First-principles data

Within LDA, ordered CuIn0.5Ga0.5W2O8 (space group C2) (remark: doubtful: it includes the strain energy of another functional's geometry) is found to have a mixing energy relative to CuInW2O8 and CuGaW2O8 in the C2/c structure of 8.496 meV atom⁻¹.